crystal	system	theory	remark	uncorrected E_vac relative to O₂ at 0 K [eV]
zero-bias MIM junction of FE Hf₀.₅Zr₀.₅O₂(111) (Pca2_1) with Ru(0001) on both sides	6 cation planes thick, ordered alloy, hcp Ru strained to fit the film, abrupt single-domain model, polarization counted from cubic fluorite, polarized from bottom to top, with one O vacancy just above cation plane 1 from the bottom (by its place in the cubic fluorite), on a site that is threefold in the bulk, one per 45 Å², neutral cell	PBEsol on r2SCAN+rVV10 geometries	not checked against measurements	5.03
zero-bias MIM junction of FE Hf₀.₅Zr₀.₅O₂(001) (Pca2_1) with Mo(110) on both sides	8 cation planes thick, ordered alloy, bcc Mo strained to fit the film, abrupt single-domain model, polarization counted from cubic fluorite, polarized from bottom to top, with one O vacancy between cation planes 4 and 5 from the bottom, on a site that is fourfold in the bulk, one per 79 Å², neutral cell	PBEsol with a finer k-mesh on r2SCAN+rVV10 geometries	not checked against measurements	6.06